clean (0001) surface of cobalt, surface Co atom (bonded to 9 Co, and to C of the adsorbate; level with the adsorbate-free surface's top heavy atom) beside intact adsorbed benzotriazole, adsorbate coverage of 1.19 per nm² by PBEsol ΔSCF on r2SCAN+rVV10 geometries (remark: its lab check passed, but had no case like this; about the mean of a spin-split line) => Co 2p3/2 relative binding energy (substrate line set to zero) -0.19 eV